r2SCAN meta-GGA predicts that ZrHfCo$_4$Ge$_4$ in Cmmm, no. 65 has a near-Fermi-level density of states (DOS, window half-width ≈ 0.4 eV) of 0.602 states/eV per atom, a maximum zone-centre phonon frequency ω$_{max}$ of the modelled cell of 345.3 cm-1 and an excess enthalpy over a mechanical mixture of I4/mmm Co$_2$ZrGe$_2$ and I4/mmm Co$_2$HfGe$_2$ of 0.167 meV per atom.
GGA-PBEsol predicts that Y2Hf2Ru3Ir in I4mm has a near-Fermi-level density of states (DOS, window half-width ≈ 0.4 eV) of 0.316 states/eV per atom, a G$_{VRH}$ of 76.26 GPa, a Young's modulus E in the Hill approximation of 198.8 GPa, a maximum zone-centre phonon frequency ω$_{max}$ of the modelled cell of 222.8 cm-1, an excess enthalpy over a mechanical mixture of P4/mmm YHfIr$_2$ and P4/mmm YHfRu$_2$ of -30.35 meV per atom and a ν$_{VRH}$ of 0.303.